Calculated properties

Ruddlesden-Popper Rb₃Cd₂Cl₇, (100)-oriented surface, 7.8 Å thick; HISS+SOC; computed band-gap energy 4.57 eV
Pd₃In in Pmmn, orthorhombic, (100)-oriented surface, 9.2 Å thick; hybrid DFT (HSE06); mean density of states in a window of roughly ±0.2 eV centred on EF 0.334 states/eV per atom
Y4Ga3Al in Pmm2, neutral Xe interstitial, 32-atom cell, from the pure elements; r2SCAN+rVV10; E_f 5.73 eV
Au₃In₂Sb in Cmcm, orthorhombic; PET-OMat-S (machine-learned potential); lowest optical-branch frequency at the BZ center (negative for an imaginary mode) 29.80 1/cm
AgFeO2, (001) film, about 10 Å thick (on the ordered crystal's own axes); HISS (remark: doubtful: the run may have ended in a false, metastable or unconverged electronic or spin state); maximum atom-resolved spin moment 2.587 Bohr magnetons
La₂Ag₂Al₃ in C2/m, monoclinic, lead substitutional on aluminum (Pb(Al)) (5-fold site), 1-in-12 replacement; TM (remark: doubtful: it includes the strain energy of another functional's geometry); substitutional energy 0.21 eV
Sr₂Ca₆Ir in Fm-3m, cubic; DFT-PBEsol (remark: doubtful); mean density of states in a window of roughly ±0.2 eV centred on EF 0.711 states/eV per atom
Nb₃V₃C₄ in Amm2, orthorhombic; DFT (r2SCAN); computed band-gap energy 0.00 eV